First-principles data

Formula & Space group & Theory & Remark & Energy of mixing ΔE_mix (reference states: YAuO2 and YAuS2, both in space group R-3m) [meV atom⁻¹] \\
\hline
Y2Au2SO3 & Pm & OFR2 & doubtful: it includes the strain energy of another functional's geometry & 81.07 \\